Simulation summary

Au₂RhSc₈ (No. 12) by r2SCAN meta-GGA => density of states at the Fermi level with spin-orbit coupling 0.39 per eV per atom
PdIr₅ (No. 65) by r2SCAN meta-GGA => density of states at the Fermi level with spin-orbit coupling 1.08 per eV per atom
Mg₂YSb₂ (No. 164) by r2SCAN+rVV10 => density of states at the Fermi level with spin-orbit coupling 0.34 per eV per atom
Sn₂Al₃IrY₃ (No. 189) by r2SCAN meta-GGA => density of states at the Fermi level with spin-orbit coupling 0.24 per eV per atom